Y2Mo3Si4 (space group Pnma) was studied in r²SCAN, where its V/N equals 16.8 Å³/atom.